Computed values

InGaZnO4 with an amorphous structure, O atom (of a hydroxyl; neighbours Ga at 2.00 Å (which has 5 O), In at 2.28 Å (5 O); H at 0.982 Å; 0.98 Å from the defect) at interstitial H (charge +1; as a hydroxyl; nearest metals Ga at 2.4 Å, In at 2.6 Å, Ga at 2.8 Å, Ga at 2.9 Å and Zn at 3.0 Å) by HSE06 ΔSCF on r2SCAN geometries (remark: a learned potential made the glass; includes a lasting rearrangement of the glass; without the cell's charged background, about 0.2 eV higher per unit of positive charge) → core-electron binding energy shift ΔCEBE of O 1s from the O mean in the defect-free film 0.90 eV
α-quartz silicon(IV) oxide, Hf–H complex (Hf_Si–H_i), charge -1, atom: O with 1 Si at 1.63 Å and 1 Hf at 1.99 Å, 2.0 Å from the defect by PBEsol ΔSCF on r2SCAN geometries (remark: such values missed their lab check) → ΔBE(O 1s) vs. defect-free bulk -3.00 eV
wurtzite zinc monoxide (#186), substitutional Se impurity at the O site (Se_O), charge 0, atom: O with 4 Zn at 1.98 to 1.99 Å, 5.2 Å from the defect by HSE06 ΔSCF on r2SCAN geometries (remark: such values missed their lab check) → ΔBE(O 1s) vs. defect-free bulk 0.04 eV
a-HfO2/a-Al2O3 stack, O atom (bonded to 2 Al at 1.85 to 2.04 Å and 1 Hf at 2.19 Å; 2.3 Å from the defect's centre; 1.2 Å into the amorphous Al2O3 from the interface) at an O vacancy (charge +2; 0.5 Å into the amorphous Al2O3 from the interface) in a stack by HSE06 ΔSCF (remark: atoms' shifts narrowly missed their lab check; one small model of the interface; includes a wider rearrangement of the stack) → ΔBE (O 1s, same atom, with defect minus without) 1.51 eV
a-In–Ga–Zn–O with cation ratio In:Ga:Zn = 2:1:1, O atom (of a hydroxyl; neighbours Ga at 1.94 Å (which has 5 O), In at 2.20 Å (6 O); H at 0.985 Å; 0.99 Å from the defect) at interstitial H (charge -1; as a hydroxyl; nearest metals Ga at 2.5 Å, Ga at 2.6 Å, In at 2.7 Å, In at 2.7 Å and In at 2.8 Å) by HSE06 ΔSCF on r2SCAN geometries (remark: a learned potential made the glass; metals trap two of the electrons, and in HSE06 such forms are almost never as stable as charge +1; includes a lasting rearrangement of the glass; without the cell's charged background, about 0.2 eV higher per unit of positive charge) → core-electron binding energy shift ΔCEBE of O 1s from the O mean in the defect-free film 0.61 eV
nitrided SiO2 film on the Si(001) substrate, O atom (bonded to 2 Si at 1.60 to 1.68 Å with an angle of 154°; 2.5 Å from the defect's centre; 0.3 Å into the amorphous SiO2 from the interface) at a regular Si-Si bond with added F (charge -1; 1.2 Å into the Si from the interface) in a stack by r2SCAN ΔSCF on HSE06 geometries (remark: atoms' shifts narrowly missed their lab check; one small model of the interface; atoms move off their sites) → O 1s BE shift (reference: mean peak position inside the amorphous SiO2, defect absent) -1.55 eV
HfO2/SiO2 on Si(110), O atom (bonded to 2 Si at 1.61 Å with an angle of 132°; 2.6 Å into the amorphous SiO2 from the Si/SiO2 interface at the channel's lower face) in a stack by r2SCAN ΔSCF on HSE06 geometries (remark: atoms' shifts narrowly missed their lab check; one small model of the interface) → shift in oxygen 1s binding energy from the average for atoms inside the amorphous SiO2 layer atop the channel -0.17 eV
HfZrO4 (Pc), Pt on Hf's site, polar orthorhombic phase, Hf and Zr in alternate (001) planes, charge -2, atom: O with 2 Zr at 2.06 to 2.10 Å and 1 Hf at 2.14 Å, 2.9 Å from the defect by r2SCAN ΔSCF (remark: such values missed their lab check) → O 1s BE shift referenced to the same crystallographic site in the pristine host -1.06 eV, O 1s binding energy minus its site-averaged value in the defect-free lattice -0.84 eV, initial-state contribution to the O 1s core-level shift relative to the same site in the perfect crystal -0.90 eV, final-state relaxation contribution to the O 1s BE shift from the perfect-lattice value at the same site -0.16 eV
Ru(0001), with a quarter layer of O in hcp hollows (2×2), O atom (bonded to O, and to Ru of the surface) of intact adsorbed O3, coverage 0.99 per nm² by RPBE ΔSCF on r2SCAN+rVV10 geometries (remark: not checked against measurements; at best metastable, as a reacted form is lower) → change in O 1s binding energy from that of O bonded to O in O3 vapour, after adding the surface's pre-adsorption work function -5.63 eV
a-Al2O3/a-InGaZn4O7 stack, O atom (bonded to 1 H at 0.97 Å, 1 Al at 1.80 Å and 1 Zn at 2.01 Å; bonded to the added H; 0.1 Å into the amorphous InGaZn4O7 from the interface) at C on O's site with added H (charge 0; spin moment 1 μB; 1.4 Å into the amorphous InGaZn4O7 from the interface) in a stack by HSE06 ΔSCF (remark: atoms' shifts narrowly missed their lab check; one small model of the interface; the mean of any spin-split line; includes a wider rearrangement of the stack; a lower structure may be missing) → O 1s BE shift (reference: mean peak position inside the amorphous InGaZn4O7, defect absent) 2.36 eV
a-In–Ga–Zn–O with cation ratio In:Ga:Zn = 1:1:4, O atom (neighbours Zn at 1.87 Å (which has 4 O), Zn at 2.07 Å (4 O), In at 2.10 Å (5 O), Zn at 2.44 Å (5 O); 3.99 Å from the defect) at an O vacancy (charge 0; the missing O was bonded to 1 Ga and 2 Zn; nearest metals Ga at 1.5 Å, Zn at 1.7 Å, Zn at 1.7 Å, Zn at 3.4 Å and Zn at 3.4 Å) by r2SCAN ΔSCF (remark: not checked against measurements; a learned potential made the glass) → core-electron binding energy shift ΔCEBE of O 1s from the O mean in the defect-free film -0.61 eV
amorphous HfO2 sandwiched between Ti3AlC(001) electrodes, O atom (bonded to 1 Al at 1.87 Å and 2 Hf at 2.10 to 2.11 Å; bonded to the added Al; 2.0 Å into the amorphous HfO2 from the electrode's outer plane) at Al on Ti's site (in the electrode's outer plane) in a stack by LAK ΔSCF on r2SCAN geometries (remark: atoms' shifts narrowly missed their lab check; one small model of the interface; the stack's own moments are left out) → ΔBE (O 1s, same atom, with defect minus without) 0.13 eV